Computed values

A neutral O vacancy (next to 1 Sn) in potassium metastannate (Pnma) (24-atom simulation cell, with respect to the elemental phases) was studied in SevenNet-0 (machine-learned potential), where its formation energy E_f equals 2.80 eV.
Within rev-vdW-DF2, a Sn-for-As substitution in RhAsI (P3m1) (1 of 9 replaced) is found to have a mean density of states in a window of roughly ±0.4 eV centred on E_F of 0.459 states/eV per atom.
The (110) surface of WMo (P4/mmm) (9.0 Å film) was studied in DFT-PBE, where its surface energy equals 3.04 J/m2.
Hf2NbMo3N6 (P-62m) was studied in revPBE (remark: doubtful: it includes the strain energy of another functional's geometry), where its enthalpy of formation equals -0.71 eV atom⁻¹.
Within DFT-PBE, YSc2In3AlGaN8 (Cm) is found to have a volume per atom of 12.1 Å^3/atom.
An ultrathin sheet of diarsenic triselenide (P2_1/c) (1 ML) was studied in PBE+D3(BJ), where its directionally averaged hole effective mass (harmonic mean) equals 0.422 m₀.
Within DFT (r2SCAN), Nb3MoN4 (Pmm2) is found to have an enthalpy of formation of -1.16 eV atom⁻¹.
Within rev-vdW-DF2, WMo2C3 (Cm) is found to have a mean density of states in a window of roughly ±0.2 eV centred on E_F of 0.193 states/eV per atom.